## the gas-phase dissociative ionization e⁻ + MoMeCl2 → MoCl2⁺ + CH3 + 2 e⁻
PBE0-D3(BJ)//ωB97X-D3(BJ) results
remark: not checked against measurements
thermochemical threshold E$_{th}$(0 K): 11.09 eV

## gas-phase dissociative electron attachment e⁻ + CH3CO → CH2=C=O + H⁻, parent molecule: acetyl radical
CCSD(T)//ωB97X-D3(BJ) results
remark: not checked against measurements
thermochemical threshold E$_{th}$(0 K): 1.08 eV

## the gas-phase dissociative electron attachment e⁻ + CoCp(CO)(N2) → Co(CO)(N2) + Cp⁻
B2GP-PLYP-D3(BJ)//ωB97X-D3(BJ) results
remark: not checked against measurements; a ground state's spin is unsure; spin-contaminated
thermochemical threshold E$_{th}$(0 K): 1.38 eV

## the gas-phase dissociative ionization e⁻ + ZnEt2(thf) → ZnEt2 + THF⁺ + 2 e⁻, thf: tetrahydrofuran
r2SCAN-D4//ωB97X-D3(BJ) results
remark: not checked against measurements
thermochemical threshold E$_{th}$(0 K): 9.25 eV